DFT results

- Ni2GeSi [P2_1/m], (010) slab, t_film = 5.1 Å: PBE surface energy per unit area 1.6 J/m^2
- KCo2In9 [P6/mmm], neutral cobalt vacancy (VCo), 24-atom cell, μi = μi(pure element): PBEsol (remark: doubtful: it includes the strain energy of another functional's geometry) defect formation energy 0.6 eV
- InGaP2 [Pmn2_1], (100) slab, t_film = 6.0 Å: HSE06@PBE computed energy band gap 1.8 eV; vs lab value: bulk In0.5Ga0.5P (alloy): band gap = 1.99 eV (13 K, direct)
- Al2SeS, substitutional cadmium on the aluminum site (CdAl) (next to 1 Al and 3 S) in a sheet, Cd doping level: 7.14%: HSE06@PBE computed largest energy gap near the Fermi level 1.653 eV, computed electronic gap between occupied and empty levels 0.981 eV, net spin magnetic moment per cell 1 μB, maximum spin magnetic moment on a single atom 0.103 μB
- silica [C2], substitutional gallium on the silicon site (GaSi) (site 1 of 3), 1/8 substitution: PBE cell length a 7.741 Å, b lattice parameter 12.10 Å, c 4.971 Å, average nearest-neighbor distance at the 4-coordinate dopant site 1.844 Å, relative change in mean atomic volume 2.290 %
- GeSb2Se4 [R3m], sheet, 1 layer: LDA (remark: doubtful) ionization energy 5.1 eV
- TaAl3, (100) film, about 8 Å thick, with Cu for the outermost Al: PBEsol work function Φ 4.1 eV
- HfTa2C3 [C2/m], substitutional oxygen on the carbon site (OC) (site 1 of 2), 1/15 substitution: r2SCAN substitution energy E_sub -2.7 eV
- Ge2C3 [R3m], two-dimensional (2D) nanosheet, 2-layer: rev-vdW-DF2 (remark: doubtful) cleavage energy 0.5 J/m^2
- V4ON3 [Pm-3m]: LDA formation enthalpy -1.5 eV atom⁻¹
- LaOI [P4/nmm], sheet, 1 layer: PBE+D3(BJ) cleavage energy 0.3 J/m^2
- sphalerite-type cadmium telluride, (110) slab, t_film = 9.4 Å: PBE electron affinity 3.9 eV; vs lab value: CdTe (F-43m): electron affinity = 4.28 eV (p-type)
- K3RbH4 [Pm-3m]: PBEsol crystal density 1.857 g/cm3, avg. NN distance rNN 2.849 Å, cell length a 5.697 Å, average bond length from Rb to its 6 closest atoms 2.849 Å, average bond length from K to its 6 closest atoms 2.849 Å
- HfZrS3Se [Cm], sheet, 2 layers: PBE+D3(BJ) avg. NN distance rNN 2.564 Å, thickness d from the bottommost to the topmost atom 8.962 Å, mean layer spacing 5.870 Å
- gamma-copper(I) bromide, (110) slab, t_film = 6.1 Å: PBE surface energy per unit area -0.1 J/m^2
- WMoP2As2 [P1]: PBEsol computed energy band gap 0.0 eV
- antimony(III) telluride [R-3m], two-dimensional (2D) nanosheet, 3-layer: vdW-DF-cx ionization energy 4.6 eV
- In2Ga2AlSb5 [Cm], substitutional tin on the indium site (SnIn) (site 2 of 2), 1/6 substitution: r²SCAN+D3(BJ) (remark: doubtful: it includes the strain energy of another functional's geometry) substitution energy E_sub 1.1 eV
- HfTiS4 [P-3m1], Sn substituting for Ti, 1 in 4: LDA (remark: doubtful: it includes the strain energy of another functional's geometry) substitution energy E_sub 3.2 eV
- Pd2In3 [P-3m1], (10-10) slab, t_film = 8.0 Å: PBE work function Φ 4.2 eV
- tetragonal strontium tungstate, neutral tungsten vacancy (VW), simulation box of 24 atoms: PBEsol computed largest energy gap near the Fermi level 1.741 eV, computed electronic gap between occupied and empty levels 1.741 eV
- Hf2CuZnSi4 [P-4m2], substitutional gallium on the zinc site (GaZn), 1/4 substitution: PBEsol cell length a 3.669 Å, c 8.930 Å, average nearest-neighbor distance at the 8-coordinate dopant site 2.558 Å, relative change in mean atomic volume 0.198 %
- In2S2Se [C2], (100) slab, t_film = 14.8 Å: r²SCAN+D3(BJ) electron affinity 5.3 eV
- Th2S3-type titanium(III) oxide [Pnma], (100) slab, t_film = 11.8 Å: PBE surface energy per unit area 1.2 J/m^2
- Pd4TeS7 [R3]: PBE formation enthalpy -0.2 eV atom⁻¹
- Ca4ZnO5 [I4/m], (110) surface, 21.1 Å film: PET-MAD-S 1.6 (machine-learned potential) surface energy per unit area 1.3 J/m^2
- Sr2CuO4 [I4/mmm]: SevenNet-l3i5 (machine-learned potential) formation enthalpy -1.8 eV atom⁻¹
- zinc silicon arsenide [R3m], substitutional antimony on the zinc site (SbZn), 1/7 substitution: RPBE density of states within about 0.4 eV of the Fermi energy 0.242 states/eV per atom
- marcasite-type FeP2 [Pnnm], (010) surface, 16.8 Å film: LAK (remark: doubtful) electron affinity 5.1 eV
- WC-type vanadium nitride, (11-20) slab, t_film = 6.9 Å: PBE density of states within about 0.2 eV of the Fermi energy 0.695 states/eV per atom
- Pd2GaSb, (100) slab, approximately 7 Å thick, indexed in the unit cell of the ordered structure: PBE density of states within about 0.2 eV of the Fermi energy 0.446 states/eV per atom
- GeSn2N4 [I-42d]: PBE (remark: doubtful) hole effective mass (harmonic mean over directions) 1.317 m_0